Simulation summary

Zn₂Ni₇CoLa₂ (P6̄m2, no. 187) / SCAN (remark: doubtful: it includes the strain energy of another functional's geometry) / formation energy referenced to the P6̄m2 phases of LaNi₄Zn and LaCo₄Zn 11.27 meV/atom